Calculated properties

Compound, Symmetry, Case, Method, Result
Ta-Cu compound Ta4Cu, "I4/m, No. 87", -, r2SCAN, density of states within about 0.2 eV of the Fermi level 1.028 states/eV per atom; shear modulus (Hill average) 30.38 GPa; Young's modulus (Hill average) 86.61 GPa; elastic constant C11 245.4 GPa; elastic constant C12 167.7 GPa; elastic constant C13 168.7 GPa
platinum indium germanide (Pt4In3Ge), "I4/mmm, No. 139", -, PBEsol, density of states within about 0.2 eV of the Fermi level 0.382 states/eV per atom
Ca2YTe3, P-3m1, -, PBEsol, density of states within about 0.2 eV of the Fermi level 0.274 states/eV per atom; shear modulus (Hill average) 28.56 GPa; Young's modulus (Hill average) 71.64 GPa; elastic constant C11 84.94 GPa; elastic constant C12 24.55 GPa; elastic constant C13 36.03 GPa
MoRh2, I4/mmm, -, r2SCAN, density of states within about 0.2 eV of the Fermi level 0.747 states/eV per atom; mean Fermi velocity 5.614 10⁵ m/s; shear modulus (Hill average) 131.8 GPa; Young's modulus (Hill average) 340.2 GPa; elastic constant C11 489.4 GPa; elastic constant C12 122.9 GPa
gadolinium carbide (Gd2C), "R-3m, No. 166", -, HSE06, density of states within about 0.2 eV of the Fermi level 0.382 states/eV per atom; spin polarisation near the Fermi level 24.75 %; largest spin moment on one atom 7.175 μB
Zr-Cd-Al compound ZrCdAl2, "P4/mmm, No. 123", lattice parameters set to ZrGaAl2 values, r²SCAN+rVV10, density of states within about 0.2 eV of the Fermi level 0.234 states/eV per atom; mean Fermi velocity 8.646 10⁵ m/s
Zr-Rh-Ga compound ZrRh4Ga3, "R-3m, No. 166", -1% isotropic strain within the (0001) plane, BEEF-vdW, density of states within about 0.2 eV of the Fermi level 0.546 states/eV per atom
Hf-Al compound HfAl8, "I4/mmm, No. 139", -, LDA (VWN), density of states within about 0.2 eV of the Fermi level 0.457 states/eV per atom
infinite-layer SrNiO2, -, -, r2SCAN, density of states within about 0.2 eV of the Fermi level 0.467 states/eV per atom; mean Fermi velocity 2.928 10⁵ m/s; spin polarisation near the Fermi level -62.72 %; elastic constant C11 114.2 GPa; elastic constant C12 238.8 GPa; elastic constant C13 58.81 GPa
cadmium molybdenum nitride (CdMoN2), "P63mc, No. 186", "-1.5% [0001] uniaxial strain, lateral dimensions fixed", PBEsol, "density of states within about 0.2 eV of the Fermi level 0.136 states/eV per atom; energy relative to the unstrained cell 4.360 meV/atom; uniaxial stress, positive in tension -6.815 GPa"
A15 Cr3Rh, "Pm-3n, No. 223", +1% isotropic strain within the (001) plane, HSE06, "density of states within about 0.2 eV of the Fermi level 0.794 states/eV per atom; energy relative to the unstrained cell 4.184 meV/atom; mean in-plane stress, positive in tension 5.770 GPa"
Hf-Pt compound HfPt7, "Fm-3m, No. 225", -, r2SCAN, density of states within about 0.2 eV of the Fermi level 0.975 states/eV per atom
Ru-Pt-Ga compound Ru4PtGa5, "P4/mmm, No. 123", -, r2SCAN, density of states within about 0.2 eV of the Fermi level 0.648 states/eV per atom
palladium nickel germanide (PdNiGe2), "P21/m, No. 11", "ε_[001] = -2.4%, uniaxial", BLYP, density of states within about 0.2 eV of the Fermi level 0.325 states/eV per atom
TaCo3, P63/mmc, -, SCAN, density of states within about 0.2 eV of the Fermi level 0.754 states/eV per atom
Ta5Ag, C2/m, -, PBEsol, density of states within about 0.2 eV of the Fermi level 0.827 states/eV per atom